formula	case	functional	remark	oxygen-17 quadrupolar coupling C_Q [MHz]
amorphous InGaZnO4	O atom (bonded to 2 In, 1 Ga and 1 Zn at 1.85 to 2.42 Å), quenched sample no. 6, free of defects	HSE06 on r2SCAN geometries	such values missed their lab check; a learned potential made the glass	-2.86